DFT results

According to PBE, CaF2-type cobalt disilicide has a DOS within ~0.2 eV of E_F of 0.351 states/eV per atom, an average Fermi velocity of 7.341 10⁵ m/s, a Hill shear modulus of 66.35 GPa, a Young's modulus (Voigt–Reuss–Hill average) of 177.1 GPa, a single-crystal elastic constant C11 of 237.9 GPa and a single-crystal elastic constant C12 of 149.4 GPa. Experiment gives it a Young's modulus of 160 GPa, a C11 of 225 GPa (single crystal, 298 K, ultrasonic) and a C12 of 138 GPa (single crystal, 298 K, ultrasonic).
At the PBE+D3 level, SnGeS2Te2 in Pm (remark: doubtful: this method may have relaxed the cell to another structure than the given one) shows a DOS within ~0.2 eV of E_F of 0.252 states/eV per atom.
At the r²SCAN level, HfMoCN in No. 160 shows a DOS within ~0.2 eV of E_F of 0.372 states/eV per atom and an average Fermi velocity of 5.352 10⁵ m/s.
According to PW91, SrGa2H2 in No. 164 has a DOS within ~0.2 eV of E_F of 0.046 states/eV per atom.